First-principles data

We ran r²SCAN on Sn$_{3}$GaZr$_{5}$ in P6$_{3}$/mcm and found that its density of electronic states g(E) within roughly 0.4 eV on either side of the Fermi level is 0.598 states/eV per atom.